Ga-As bond breaking by OH⁻(aq) in GaAs modeled as a GaCl2(H2O)-AsH2 cluster, 3 additional explicit waters, 1 M etchant, alternative (not the lowest) path, hydrolysis
functional: PBE0-D3(BJ)/SMD//B3LYP-D4
remark: this method missed its lab check; the metal has fewer neighbors than in many solids, so may react far more easily than its film; the metal may hold too few waters; ωB97M-V's barriers on metals are below measured ones
Gibbs free energy barrier at 25 °C (largest rise from the reactants or any preceding minimum): 111.3 kJ/mol

the aqueous oxidation of the Si-Ge bond of Si(GeH3)2(OH)-GeH3 (a cluster model of SiGe) by H2O2 with NH3, 3 further explicit waters, etchant at 1 mol/L, its parts already together, multistep oxidation
functional: ωB97M-V/SMD//B3LYP-D4
remark: this method missed its lab check; ωB97M-V's barriers for Ge and SiGe are far above those from measured etch rates
Gibbs free energy barrier at 25 °C (largest rise from the reactants or any preceding minimum): 68.7 kJ/mol
log10 of the per-bond transition state theory rate in s⁻¹ at 25 °C with 1 M preformed etchant complex: 0.8

reaction in water in which H2O2, acting with HF, oxidizes the Ge–Si bond of GeH2(OH)-SiH3 (a molecular model of SiGe), microsolvated by 3 additional waters, 1 M etchant with its components preassociated, oxidation via a stepwise route
functional: ωB97M-V/SMD//B3LYP-D4
remark: this method missed its lab check; ωB97M-V's barriers for Ge and SiGe are far above those from measured etch rates
Gibbs free energy barrier at 25 °C (largest rise from the reactants or any preceding minimum): 78.7 kJ/mol
log10 of the per-bond transition state theory rate in s⁻¹ at 25 °C with 1 M preformed etchant complex: -1.0

Si-O bond breaking by HF2⁻(aq) in SiO2 modeled as a Si(OSiH3)F2-OSiH3 cluster, microsolvated by 2 extra waters, 1 mol/L etchant, associative route, not the most favorable path found
functional: DLPNO-CCSD(T)/CBS//B3LYP-D4 plus ωB97M-V/SMD solvation
remark: this method missed its lab check
Gibbs free energy barrier at 25 °C (largest rise from the reactants or any preceding minimum): 41.5 kJ/mol

the aqueous cleavage of the Sn-O bond of Sn(OH)-OSnOH (a cluster model of SnO) by HF2⁻, 3 further explicit waters, etchant at 1 mol/L, a path on which the metal first binds the new group
functional: LC-ωPBE-D3(BJ)/SMD//B3LYP-D4
remark: this method missed its lab check; rough, as its top isn't a saddle; the metal has fewer neighbors than in many solids, so may react far more easily than its film; the metal may hold too few waters; ωB97M-V's barriers on metals are below measured ones; forms with a further bridge, which can be much lower, were left out
Gibbs free energy barrier at 25 °C (largest rise from the reactants or any preceding minimum): 21.8 kJ/mol
log₁₀(k_TST/s⁻¹) per bond (25 °C, [etchant] = 1 M): 9.0

Si–N bond scission by N(CH3)4⁺/OH⁻ in water for the Si(NHSiH3)(NH2)2-NHSiH3 cluster model of silicon nitride, 3 additional explicit water molecules, 1 M preassociated etchant, associative pathway
functional: r²SCAN-D4/SMD//B3LYP-D4
remark: this method missed its lab check; ωB97M-V's Si-N barriers are far below those from measured etch rates
Gibbs free energy barrier at 25 °C (largest rise from the reactants or any preceding minimum): 49.5 kJ/mol
log10 of the per-bond transition state theory rate in s⁻¹ at 25 °C with 1 M preformed etchant complex: 4.1

the aqueous cleavage of the Si-O bond of Si(OSiH3)F2-OSiH3 (a cluster model of SiO2) by OH⁻, 6 further explicit waters, etchant at 1 mol/L, associative path
functional: LC-ωPBE-D3(BJ)/SMD//B3LYP-D4
remark: this method missed its lab check
Gibbs free energy barrier at 25 °C (largest rise from the reactants or any preceding minimum): 64.0 kJ/mol
log₁₀(k_TST/s⁻¹) per bond (25 °C, [etchant] = 1 M): 1.6

scission of the Si-N bond of SiF3-N(SiH3)2 (a Si3N4 model cluster) by HF2⁻ in aqueous solution, microsolvated by 4 extra waters, 1 mol/L etchant, associative route, not the most favorable path found
functional: ωB97M-V/C-PCM//B3LYP-D4
remark: this method missed its lab check; ωB97M-V's Si-N barriers are far below those from measured etch rates
Gibbs free energy barrier at 25 °C (largest rise from the reactants or any preceding minimum): 32.7 kJ/mol

aqueous oxidation of the Ge-Ge bond of Ge(OGeH3)2(GeH3)-GeH3 (a cluster model of germanium under its native oxide) by H2O2, with 3 more explicit water molecules and 1 mol dm⁻³ etchant, oxidation in more than one step, not the most favourable route found
functional: PBE0-D3(BJ)/SMD//B3LYP-D4
remark: this method missed its lab check; ωB97M-V's barriers for Ge and SiGe are far above those from measured etch rates
Gibbs free energy barrier at 25 °C (largest rise from the reactants or any preceding minimum): 121.0 kJ/mol

Si–O bond cleavage by aqueous HF2⁻ in the low-k organosilicate cluster model Si(CH3)(OH)2-OSiH3, no added explicit waters, c(etchant) = 1 mol dm⁻³, via an associative pathway
functional: ωB97M-V/SMD//B3LYP-D4
remark: this method missed its lab check; with so few waters the barrier may be far off
Gibbs free energy barrier at 25 °C (largest rise from the reactants or any preceding minimum): 42.8 kJ/mol
log₁₀(k_TST/s⁻¹) per bond (25 °C, [etchant] = 1 M): 5.3
Eyring log(k2/M⁻¹ s⁻¹) per bond at 25 °C and infinite dilution: 6.3

H3O⁺-mediated hydrolysis of the Ge–O bond of GeH3-OH in water, associative pathway, 3 additional explicit waters, etchant concentration 1 mol/L
functional: ωB97M-V/SMD//B3LYP-D4
remark: this method missed its lab check
Gibbs free energy barrier at 25 °C (largest rise from the reactants or any preceding minimum): 34.2 kJ/mol
log₁₀(k_TST/s⁻¹) per bond (25 °C, [etchant] = 1 M): 6.8
Eyring log(k2/M⁻¹ s⁻¹) per bond at 25 °C and infinite dilution: 6.8

Si–O bond hydrolysis of Si(OH)F2-OH in water, pure water, 3 explicit water molecules added, via the associative pathway
functional: r²SCAN-D4/SMD//B3LYP-D4
remark: this method missed its lab check
Gibbs free energy barrier at 25 °C (largest rise from the reactants or any preceding minimum): 25.7 kJ/mol
log₁₀(k_TST/s⁻¹) per bond (pure H₂O, 25 °C): 8.3